First-principles data

compound & symmetry & method & remark & calculated band gap [eV] \\
\hline
CsGaSe$_{2}$-mC16 & - & DD-r2SCANH with spin-orbit coupling & - & 4.40 \\
dysprosium orthogallate & Pnma, No. 62 & HSE06 & 4f levels left out & 5.83 \\